First-principles data

BaPbFeBiO6 in F-43m (no spin) was studied in DFT-r2SCAN (remark: doubtful: it includes the strain energy of another functional's geometry), where its total energy with respect to the ferromagnetically initialised solution equals 1967 meV per Fe atom. Na11Li3Mn2O9 in P3 was studied in DFT-r2SCAN, where its magnetization M equals 0.40 μ_B/atom. Within DFT-r2SCAN, B4Sb3P in P-43m is found to have an average volume per atom of 16.3 Å³ per atom. Within SevenNet-0 (machine-learned potential), LaYCu2O4 in C2/m is found to have a frequency of the lowest Γ-point optical mode (negative values denote imaginary frequencies) of 76.46 1/cm. VCoSi in P-62m was studied in PET-OMat-S (machine-learned potential), where its Voigt–Reuss–Hill shear modulus equals 99.03 GPa, its E_Hill equals 253.8 GPa, its elastic tensor component C11 equals 316.9 GPa, its elastic tensor component C12 equals 114.9 GPa, its elastic tensor component C13 equals 154.6 GPa and its elastic tensor component C33 equals 261.5 GPa. Within PET-OMAD-S (machine-learned potential), Na2PtO2 in Immm (+1.2% biaxial strain in the (001) plane) is found to have a strain energy E_s of 2.174 meV/atom and a direction-averaged in-plane stress σ_ip (positive for tension) of 2.128 GPa. Within DFT-PBEsol, ZnHgSSe in R3m (-1% biaxial strain in the (0001) plane) is found to have a perpendicular strain ε_⊥ along the (0001) normal of 0.814 %. Within DFT-PBE, TiMoC in P3m1 (+2.4% biaxial strain in the (10-10) plane) (remark: doubtful: the cells may differ in a second way, such as a distortion that only some of them made, so their differences needn't come from the stated change) is found to have an average volume per atom of 12.9 Å³ per atom.